baddeleyite (zirconia), substitutional Si on the Zr site, charge +1, spin 1/2, about C1 symmetry, nucleus: Zr with 7 O at 2.08 to 2.19 Å, 2.08 Å from the atom with the most spin by PBEsol on HSE06 geometries (remark: the isotropic part is numerically unsure by about 3 MHz; the isotropic part lacks core polarization) → ⁹¹Zr isotropic hyperfine coupling constant 12.2 MHz